Simulation summary

The neutral hydrogen interstitial (H_i) in vacancy-ordered double perovskite Cl6Cs2Sn (vs. pure elements, 36 atoms/cell) was studied in SevenNet-0+D3(BJ) (machine-learned potential), where its formation enthalpy equals 0.19 eV. YHfTi2 (Pmm2) was studied in AM05, where its volume equals 21.3 Å3/atom. Within DFT (PBEsol), a (11-20)-oriented surface of millerite (NiS) (R3m) (film thickness 14.1 Å) is found to have a mean NN distance of 2.195 Å, a film thickness t from the outermost nuclear positions of 12.76 Å and a shortest interatomic contact of 2.165 Å. Within DFT (PBE), HgTe5Zn4 (Cm) is found to have a lattice parameter a of 7.680 Å, a lattice parameter b of 4.434 Å and a unit cell dimension c of 18.33 Å. Within r2SCAN meta-GGA, a neutral thallium interstitial (Tl_i) in rock-salt BrTl (32-atom simulation cell, Br-rich chemical potentials) (remark: doubtful: it includes the strain energy of another functional's geometry) is found to have a formation enthalpy of 3.57 eV. Ga2NP (P3m1) was studied in DFT (PBE), where its density of states within about 0.2 eV of the Fermi energy equals 0.078 states/eV per atom. Al3Ir (P63/mmc) was studied in revPBE, where its density of states within about 0.4 eV of the Fermi energy equals 0.297 states/eV per atom. Within DFT-LDA, a (0 0 1)-oriented surface of MoSi6W2 (Immm) (film thickness 14.5 Å) is found to have a density of states within about 0.2 eV of the Fermi energy of 0.435 states/eV per atom. A (1 1 0)-oriented surface of orthorhombic tridymite (O2Si) (C2221) (film thickness 8.8 Å) was studied in PBE+D3(BJ), where its ionization potential (IP) equals 7.25 eV. In experiments on O2Si (amorphous), the ionisation energy is 9.4 eV. CSi7 (P3m1) was studied in TPSS (remark: doubtful: it includes the strain energy of another functional's geometry), where its ΔH_mix from the P63/mmc end members C and Si equals 208.9 meV atom⁻¹. GeSi2Sn (Fmm2) was studied in GFN1-xTB (tight binding), where its bulk modulus B equals 72 GPa. The (010) surface of Ba2CuO3 (Immm) (8.2 Å film) was studied in PBE+D3(BJ) (remark: doubtful: it includes the strain energy of another functional's geometry), where its surface formation energy equals 0.85 J/m2. Ge2SSb2Se2Te2 (Cm) was studied in SevenNet-0 (machine-learned potential) (remark: doubtful: the cell and its end members may not have kept one structure), where its formation energy referenced to the Cm phases of Ge2Sb2Se2Te3 and Ge2Sb2Se2S3 equals 14.21 meV atom⁻¹. AlAs4GaIn2 (P-42m) was studied in DFT (PBE), where its formation energy referenced to the P-43m phases of Al3GaAs4 and In3GaAs4 equals 10.01 meV atom⁻¹. A neutral magnesium vacancy defect (Vac_Mg) in AlB4Mg (Immm) (24-atom supercell) was studied in DFT (PBEsol), where its density of states within about 0.4 eV of the Fermi energy equals 0.201 states/eV per atom. Within PET-MAD-S 1.6 (machine-learned potential), a neutral S vacancy (site 6 of 7) in Cd6ZnS7 (P1) (28-atom cell, from the pure elements) is found to have a formation enthalpy of 3.03 eV. sphalerite (SZn) was studied in r2SCAN meta-GGA, where its average electronic part of the relative permittivity equals 5.432. Measurements on it find an electronic permittivity of 5.07 (zincblende). AsHg2I (R3m) was studied in DFT-LDA, where its volume equals 31.7 Å3/atom. Within PET-OMat-S (machine-learned potential), neutral bromine on the lead site (Br_Pb) (site 2 of 3) in Br2Pb (P3m1) (36-atom simulation cell, Br-rich chemical potentials) (remark: doubtful: it includes the strain energy of another functional's geometry) is found to have a formation enthalpy of -0.04 eV. Within PBE+D3(BJ), a two-dimensional structure of beta-GaSe (P63/mmc) (1 monolayer) is found to have a cleaving energy of 0.30 J/m2. Cd8Mg3Pd2Pt2Zn (Fmm2) was studied in PET-OMAD-S (machine-learned potential), where its ΔH_f equals -0.27 eV per atom. A two-dimensional structure of PtS4Sn (C2/m) (1 monolayer) was studied in PBE+D3(BJ), where its ΔH_f equals -0.42 eV per atom. A (11-20)-oriented surface of CdSe2Zn (P3m1) (film thickness 4.2 Å) was studied in DFT (PBE), where its ionization potential (IP) equals 5.99 eV. Sn substituting for Sb in Al3As2Sb (Imm2) (1 in 5) was studied in AM05 (remark: doubtful), where its M_tot per cell equals 0.480 μ_B and its largest atomic spin magnetic moment equals 0.109 μ_B.